Formula	System	Theory	Remark	Log10 of the reaction probability per collision from the gas (300 °C, if the layer doesn't block it)
HCOOH* dissociation to CHOH* + O* on N(CH₃)₂/Mo(321) with 3.6 N(CH₃)₂ species/nm²	1.11 nm² cell	harmonic transition-state theory on r2SCAN+rVV10//rev-vdW-DF2	the same calculation in rev-vdW-DF2 missed its lab check on clean surfaces' barriers; any barrier to entering the layer is left out	0.0
reaction Rh(EtCp)(cod)* → Rh(cod)* + (EtCp)* on Rh(211) precovered with 11.2 H per nm²	1.78 nm² cell, cod: 1,5-cyclooctadiene	harmonic transition-state theory on rev-vdW-DF2	this method missed its lab check on clean surfaces' barriers; may be too fast, as any rise to the separated fragments isn't counted	0.0
the reaction Ir(C2H4)2(Cp)* → Ir(cyclo[CCHCHCHCH])(C2H4)2* + H* on Ir(111) precovered with 1.9 (Cp) per nm²	1.61 nm² cell	harmonic transition-state theory on rev-vdW-DF2	this method missed its lab check on clean surfaces' barriers; the layer has a lower arrangement that the search missed; the barrier may be too high, as the path starts above the reactants' lowest state; any barrier to entering the layer is left out; may be too fast, as any rise to the separated fragments isn't counted	-0.1
the reaction Ru(acac)2(CO)2* → Ru(acac)2(CO)* + CO* on Ru(10-15) precovered with 5.9 CO per nm²	1.69 nm² cell, acac: acetylacetonate	harmonic transition-state theory on r2SCAN+rVV10//rev-vdW-DF2	the same calculation in rev-vdW-DF2 missed its lab check on clean surfaces' barriers; any barrier to entering the layer is left out; may be too fast, as any rise to the separated fragments isn't counted	0.0